Simulation summary

crystal	space group	method	remark	formation energy [eV per atom]
TaBiV2O10	P4	PBE	doubtful: it includes the strain energy of another functional's geometry	-1.97
NaAlTe2	I4/mcm	PBEsol	-	-0.65
ZnTlScO4	R3m	PBE	-	-1.84
SnBi2Se4	Cccm	LDA	doubtful: it includes the strain energy of another functional's geometry	-0.30
Cd2HgS2Se	P3m1	PBE+D3(BJ)	-	-0.50
Lu2Ni12P7	P-6	PBE	-	-0.77
KInF4	I-4m2	LDA	-	-2.63
HfNbIr2O8	C2/m	SCAN	doubtful: it includes the strain energy of another functional's geometry	-2.14